Simulation summary

Calculations on the point defect Cr_Ga in IGZO (P2/m, monoclinic) (Ga and Zn ordered in rows, charge +1, spin 1, about Cs symmetry, nucleus: Cr with 5 O at 1.75 to 2.09 Å, part of the defect and with the most spin) with PBEsol on HSE06 geometries (remark: transition-metal guests' couplings missed their lab check; the orbital term is left out, and may be large) yield an isotropic ⁵³Cr hyperfine coupling constant of 24.8 MHz and a ⁵³Cr dipolar hyperfine coupling A_dip (A∥ = A_iso + 2A_dip) of -11.0 MHz.

With HSE06 on r2SCAN geometries, we obtain for an O atom (bonded to 3 In and 1 Zn; 3.57 Å from the defect) at interstitial H (charge +1; as a hydroxyl; nearest metals Ga at 2.6 Å, In at 2.6 Å, Ga at 2.7 Å, In at 2.8 Å and In at 3.0 Å) in amorphous In-Ga-Zn oxide (In:Ga:Zn = 2:3:1) (remark: such values missed their lab check; a learned potential made the glass) a ¹⁷O quadrupolar coupling constant C_Q of -2.32 MHz.